First-principles data

crystal, system, functional, remark, "stable defect charge at EF − EV = 0, with EV that of a-In3GaZn2O8 [e]", "equilibrium defect charge in the n-type limit, EF = EC of amorphous In3GaZn2O8 [e]"
"near-interfacial V_O defect containing 2 added H atoms, a-HfO2 on a-In3GaZn2O8", "d_int = 2.9 Å (in a-In3GaZn2O8, from interface #1)", HSE06 hybrid DFT, one site in one model; shallow levels aren't counted; the passivant doesn't stay bonded at the defect; includes a wider rearrangement of the stack, 4, 2